At the ωB97M-V//ωB97X-D3(BJ) level, gaseous Bi(SiH3) (name: (silyl)bismuth) (remark: not checked against measurements) shows a vertical ionization energy of 7.70 eV, an adiabatic ionization energy of 7.52 eV, a vertical electron affinity of 1.53 eV, an adiabatic electron affinity of 1.62 eV and an anion vertical detachment energy of 1.68 eV. According to PBE0-D3(BJ)//ωB97X-D3(BJ), gaseous 4-MeOC6H4NH2 (name: 4-methoxyaniline) has a vertical ionization energy of 7.26 eV and an adiabatic ionization energy of 6.86 eV. At the B2GP-PLYP-D3(BJ)//ωB97X-D3(BJ) level, gaseous Mo(NtBu)2Cl (name: bis(tert-butylimido)chloromolybdenum) (remark: not checked against measurements; spin-contaminated) shows a vertical ionization energy of 7.39 eV, an adiabatic ionization energy of 6.83 eV, a vertical electron affinity of 1.48 eV, an adiabatic electron affinity of 1.68 eV and an anion vertical detachment energy of 1.91 eV. At the PBE0-D3(BJ)//ωB97X-D3(BJ) level, gaseous Mg(EtCp)2 (name: bis(ethylcyclopentadienyl)magnesium) (remark: not checked against measurements) shows a vertical ionization energy of 7.48 eV and an adiabatic ionization energy of 7.38 eV. At the PBE0-D3(BJ)//ωB97X-D3(BJ) level, gaseous PH2Br (name: bromophosphine) shows a vertical ionization energy of 9.82 eV. According to r²SCAN-D4//ωB97X-D3(BJ), gaseous ZrClI (name: chloroiodozirconium) (remark: not a one-electron transition, so may not be a spectrum's first strong band) has a vertical ionization energy of 7.43 eV. At the B2GP-PLYP-D3(BJ)//ωB97X-D3(BJ) level, gaseous RuH2(PF3)3 (name: dihydridotris(trifluorophosphine)ruthenium) (remark: not checked against measurements) shows a vertical ionization energy of 9.96 eV, an adiabatic ionization energy (the cation is rearranged) of 8.23 eV, a vertical electron affinity of 1.73 eV, an adiabatic electron affinity of 2.40 eV and an anion vertical detachment energy of 3.29 eV. According to PBE0-D3(BJ)//ωB97X-D3(BJ), gaseous SiH2(OH2) (name: aquadihydridosilicon) (remark: not checked against measurements) has a vertical ionization energy of 7.97 eV, an adiabatic ionization energy of 7.23 eV, an adiabatic electron affinity (the anion is in loosely held pieces) of 1.08 eV and an anion vertical detachment energy (the anion is in loosely held pieces) of 1.69 eV.